We ran RPBE on PBEsol geometries on carbon interstitial at an edge dislocation with Burgers vector b = 1/2⟨110⟩ in cubic elemental rhodium (space group Fm$\bar{3}$m) (dislocation with b = 1/2⟨110⟩ lying along ⟨112⟩ in the (111) slip plane, defect–image distance 9.3 Å along the line) (remark: the same calculation in r2SCAN missed its lab check in other metals) and found that its dislocation binding energy E$_b$ (E$_b$ > 0 means attraction) is 0.63 eV.
We ran transition-state theory on optB88-vdW//r2SCAN+rVV10 on tricarbonyl(trimethylenemethane)ruthenium adsorbed on a full inhibitor layer of trichloro(propyl)silane (bound by Si(nPr)Cl3 → SiC3H7Cl2* + Cl*; 2.0 per nm²), less one molecule per cell, on clean Cu(111) (surface cell area 1.48 nm², p = 10 Pa) (remark: not checked against measurements; with estimated vibrations) and found that its log10 of the fractional coverage of physisorbed or chemisorbed intact molecules in equilibrium with the gas at 250 °C, not counting reactions is -6.9.
When the reaction Ti(O)H(g) + e⁻ → TiO(g) + H⁻(g) is calculated with B2GP-PLYP-D3(BJ)//ωB97X-D3(BJ) (remark: not checked against measurements), the reaction threshold energy from thermochemistry at 0 K is 1.91 eV.
We ran transition-state theory with Eckart tunneling on ωB97M-V//ωB97X-D3(BJ) on the gas-phase abstraction IrH(CO)4 + H → Ir(CO)4 + H2 (remark: not checked against measurements; strong spin-orbit coupling is left out) and found that its log10(k$_∞$/k$_{coll}$) at 100 °C is -2.7, its log10(k$_∞$/k$_{coll}$) at 200 °C is -2.5, its log10(k$_∞$/k$_{coll}$) at 300 °C is -2.3 and its log10(k$_∞$/k$_{coll}$) at 400 °C is -2.2.
When the isolated neutral Zn–Ag diatomic system (lowest-energy state found, separate α and β spatial orbitals) is calculated with scalar-relativistic r2SCAN, the net unpaired electron count at an internuclear distance of 1.3 Å is 1, the net unpaired electron count at an internuclear distance of 1.4 Å is 1, the net unpaired electron count at an internuclear distance of 1.5 Å is 1, the net unpaired electron count at an internuclear distance of 1.6 Å is 1, the net unpaired electron count at an internuclear distance of 1.8 Å is 1 and the net unpaired electron count at an internuclear distance of 2 Å is 1.
When an isolated pair of neutral Al and As atoms (lowest electronic state found, relative to the separate atoms) is calculated with scalar-relativistic ωB97M-V (remark: not checked against measurements), the E$_{int}$ at R = 0.2 Å is 8194.3 eV, the E$_{int}$ at R = 0.25 Å is 5139.6 eV, the E$_{int}$ at R = 0.3 Å is 3359.9 eV, the E$_{int}$ at R = 0.35 Å is 2271.6 eV, the E$_{int}$ at R = 0.4 Å is 1591.0 eV and the E$_{int}$ at R = 0.45 Å is 1154.2 eV.
When an isolated pair of neutral N and Ta atoms (lowest electronic state found, head-on collision, by centre-of-mass energy) is calculated with scalar-relativistic PBE0 (remark: not checked against measurements), the distance of closest approach at 300 eV is 0.657 Å, the distance of closest approach at 1000 eV is 0.4572 Å and the distance of closest approach at 3000 eV is 0.308 Å.
When a slab model of the monoclinic HfO$_2$ (010) surface (P21/c, free-standing, 7 cation layers) (no adsorbates) is calculated with r2SCAN+rVV10 (remark: not checked against measurements), the bond length averaged over cation layer 1 as counted from each of the two surfaces is 2.078 Å, the bond length averaged over cation layer 2 as counted from each of the two surfaces is 2.128 Å, the bond length averaged over cation layer 3 as counted from each of the two surfaces is 2.122 Å and the bond length averaged over cation layer 4 as counted from each of the two surfaces is 2.125 Å.
When wurtzite GaN with B on 8.33% of the cation sites ((0001) film at -3% biaxial strain, one quasi-random Ga44B4N48 cell) is calculated with HSE06 on r2SCAN+rVV10 geometries (remark: this method missed its lab check), the calculated E$_g$ (counting any defect levels) is 3.58 eV.
When an O atom (bonded to 2 In and 1 Zn; 2.87 Å from the defect) at interstitial H (charge -1; as a hydroxyl; nearest metals Ga at 2.5 Å, In at 2.7 Å, Ga at 2.8 Å, In at 3.0 Å and Zn at 3.1 Å) in amorphous In-Ga-Zn oxide (In:Ga:Zn = 1:1:2) is calculated with HSE06 on r2SCAN geometries (remark: such values missed their lab check; a learned potential made the glass; the structure isn't a minimum in HSE06; metals trap two of the electrons, and in HSE06 such forms are almost never as stable as charge +1; includes a lasting rearrangement of the glass), the nuclear quadrupole coupling constant C_Q of ¹⁷O is 5.91 MHz.
When the negative Frank partial dislocation in cubic germanium (space group Fd$\bar{3}$m) (Burgers vector 1/3⟨111⟩, line along ⟨110⟩, fault plane (111), core structure: 5/7 ring, with every atom fourfold, dipole array with cores 17 Å apart) is calculated with DFT (r2SCAN) (remark: not checked against measurements), the lowest Voronoi volume change per atom with respect to the bulk, dislocation core is -9.8 % and the upper limit of the per-atom Voronoi volume change with respect to the perfect crystal, core region is 10.9 %.
When a substrate-free ZrO$_2$ film with a thickness of 6 cation layers, cut parallel to the (001) plane of the polar Pca21 crystal ([001] polar axis, two-sided HCl adsorption, 2 per side per 27 Å² cell, sides defined by the as-cut polarization) is calculated with HSE06 on r2SCAN+rVV10 geometries (remark: not checked against measurements; the film left that phase as it relaxed, and what it became depends on the search; rough, as the bare film leaves this phase), the binding energy per adsorbed HCl relative to the pristine film (negative for favorable binding) is -1.297 eV.
When one N2 molecule in hydrogenated amorphous silicon, with 10% H (modelled as H12Si108) is calculated with r2SCAN on r2SCAN+rVV10 geometries (remark: not checked against measurements; a learned potential made the glass; for the intact gas, which may also react with the glass), the dissolution energy at the most favourable site (referenced to the free gas, negative for binding, 5-cell median) is 0.30 eV.
We ran hybrid DFT (HSE06) on H interstitial near the Si(001) interface with Si$_3$N$_4$ (1.6 Å on the Si side of interface 2, coordinated by 2 Si at charge +1 and by 1 Si at charge -1) (remark: one site in one model) and found that its total spin moment in charge state -1 is 0.00 Bohr magnetons, its closest-neighbor bond length of the H atom, to Si, charge state -1 is 1.475 Å and its Q(H) from IAO analysis, charge state -1 is -0.12 e.
We ran hybrid DFT (HSE06) on near-interfacial O_i defect in an a-Al$_2$O$_3$/a-InGa$_3$Zn$_2$O$_8$ stack (site in a-InGa$_3$Zn$_2$O$_8$ at 1.6 Å from interface no. 2, bound to 1 O in the +2 state and to 2 Ga plus 1 Zn in the -2 state) (remark: one site in one model) and found that its total spin moment in charge state -2 is 0.00 Bohr magnetons, its closest-neighbor bond length of the O atom, to Ga, charge state -2 is 1.884 Å and its Q(O) from IAO analysis, charge state -2 is -1.01 e.
We ran DFT (r2SCAN) on orthorhombic nickel monosilicide (space group Pnma) (MnP structure with b < a < c, under uniaxial tensile stress in the [100] direction) and found that its d(Ni–Ni) (most elongated Ni–Ni bond, tensile strain ε = 0%) is 2.644 Å, its d(Ni–Ni) (most elongated Ni–Ni bond, tensile strain ε = 1%) is 2.669 Å, its d(Ni–Ni) (most elongated Ni–Ni bond, tensile strain ε = 2.5%) is 2.708 Å, its d(Ni–Ni) (most elongated Ni–Ni bond, tensile strain ε = 3.1%) is 2.724 Å, its d(Ni–Ni) (most elongated Ni–Ni bond, tensile strain ε = 3.8%) is 2.740 Å and its d(Ni–Ni) (most elongated Ni–Ni bond, tensile strain ε = 4.1%) is 2.748 Å.
We ran DFT (r2SCAN) on the 11 O atoms (those within 4 Å of the defect) at an O vacancy holding one H (charge +1; as H on metal; the missing O was bonded to 3 In; nearest metals In at 2.1 Å, In at 2.3 Å, In at 2.6 Å, In at 2.9 Å and In at 3.3 Å) in a-In–Ga–Zn–O with cation ratio In:Ga:Zn = 5:1:6 (remark: not checked against measurements; a learned potential made the glass; without the cell's charged background, about 0.2 eV higher per unit of positive charge) and found that its initial-state contribution to the mean oxygen 1s binding-energy shift from the same atoms in the absence of the defect is 0.15 eV.
We ran PBE0-D3(BJ)//ωB97X-D3(BJ) on the reaction As(CF$_3$)(g) + e⁻ → As⁻(g) + CF$_3$(g) (remark: not checked against measurements) and found that its reaction threshold energy from thermochemistry at 0 K is 1.50 eV.
When the band of the O-H stretch of OH bonded to Hf (the 2nd highest in wavenumber of 3 such; one mode per cell) at the reacting site before the step Hf-O-H* + HfCl4 → Hf-O-HfCl3* + HCl (earlier: HfCl4 binds at O-H and loses Cl as HCl, then H2O replaces the grafted group's Cl with OH, releasing HCl (three times)) on SiO$_2$(101) (α-cristobalite, 4.9 single silanols/nm²) (in-plane cell area of 1.6 nm²) is calculated with r2SCAN+rVV10, the mean bond distance of the stretching bonds is 0.959 Å and the longitudinal Cartesian force constant between the bonded atoms is 51.2 eV/Å².
When the reaction Mo(CO)5* + H2 → Mo(CO)4(H2)* + CO on AlN(0001), with NH2 on three in four of the top Al atoms and NH3 on the rest, carrying the product of Mo(CO)6 → Mo(CO)5* + CO (surface cell area 1.00 nm², p = 10 Pa) is calculated with transition-state theory on r2SCAN+rVV10 (remark: not checked against measurements; a lower path may exist; the ligand could probably leave far faster unaided; the polar slab has an unscreened field; the saddle may be that of another motion), the log10 of the net turnover frequency in s⁻¹ at 150 °C, neglecting competing reactions is -9.7, the log10 of the net turnover frequency in s⁻¹ at 250 °C, neglecting competing reactions is -6.5, the log10 of the net turnover frequency in s⁻¹ at 350 °C, neglecting competing reactions is -4.2 and the log10 of the net turnover frequency in s⁻¹ at 450 °C, neglecting competing reactions is -2.6.
When the reaction CH3CH* → CH3C* + H* on Si-terminated ZrSi2(021) (axes c < a < b) is calculated with harmonic transition-state theory on rev-vdW-DF2 (remark: this method missed its lab check on barriers), the lg(k$_{fwd}$/s⁻¹) at 200 °C is 6.4, the lg(k$_{fwd}$/s⁻¹) at 300 °C is 7.6, the lg(k$_{fwd}$/s⁻¹) at 400 °C is 8.4 and the lg(k$_{rev}$/s⁻¹) at 300 °C, site-normalised, unit coverages is 4.0.
When the removal of one surface atom as TiCl(g) on initially bare TiN(100), after adsorbing 1.4 Cl per nm² (0.71 nm² cell) is calculated with r2SCAN+rVV10 (remark: not checked against measurements; an upper bound), the lowest-energy removal cost among the sites examined, any ligands taken off the surface is 7.82 eV.
We ran rev-vdW-DF2//PBE0-D3(BJ) on the gas-phase reaction CH3CH(CH3)NC(CH3)NC(CH3)CH3 → CH3C(CH3)NC(CH3)N + CH3CHCH3 (remark: not checked against measurements) and found that its 298 K enthalpy of reaction is 312.0 kJ/mol.
We ran DFT (r2SCAN) on germanium-doped SnO$_2$ (space group P42/mnm) with 4.17% of the tin substituted (1.1×10²¹ dopant atoms/cm³) (periodic charge-neutral doping, pristine r2SCAN lattice constants) (remark: not checked against measurements) and found that its average linear lattice strain if the cell were allowed to relax is -0.328 %, its relative c-axis expansion expected on cell optimization is -0.408 %, its in-plane lattice strain (⊥ c) on relaxing the cell is -0.287 %, its dopant lattice expansion coefficient β = (Δa/a)/N is -2.85 Å3 and its calculated strain-only band gap change ΔE$_g$ on doping is 0.117 eV.